Formula & Symmetry & Case & Method & Remark & Energy of formation [eV] \\
\hline
La$_{2}$ScZrAs$_{4}$ & P2/m & neutral missing La atom (site 1 of 2), 32-atom cell, μ$_{i}$ = μ$_{i}$(pure element) & PET-MAD-S 1.6 (machine-learned potential) & - & 4.18 \\
TiVO$_{3}$ & R3c & neutral missing Ti atom, 40-atom cell, μ$_{i}$ = μ$_{i}$(pure element) & PBEsol & doubtful & 4.23 \\
CoHfF$_{6}$ & Fm$\bar{3}$m & neutral missing Co atom, 32-atom cell, μ$_{i}$ = μ$_{i}$(pure element) & PBEsol & - & 3.40 \\
TaW3S5Se3 & P1 & neutral S vacancy (site 2 of 5), 24-atom cell, from the pure elements & HSE06+D3(BJ) & doubtful: it includes the strain energy of another functional's geometry & 3.66 \\
strontium disilicide & R$\bar{3}$m & neutral missing Si atom (site 1 of 2), 24-atom simulation cell, Si-rich chemical potentials & r2SCAN & - & 2.40 \\
Pd3Tl2Se2 & R-3m & neutral Tl vacancy (8-fold site), 28-atom cell, from the pure elements & MACE-MPA-0 (machine-learned potential) & - & 1.52 \\
Cu2GaAlO4 & Pmma & neutral Ga-on-Cu antisite (site 2 of 2), 32-atom cell, from the pure elements & HSE06 & doubtful: it includes the strain energy of another functional's geometry & 0.87 \\
La$_{2}$Cu$_{6}$P$_{3}$ & P31m & neutral missing Cu atom (10-fold site), 33-atom cell, μ$_{i}$ = μ$_{i}$(pure element) & PBEsol & - & 0.72 \\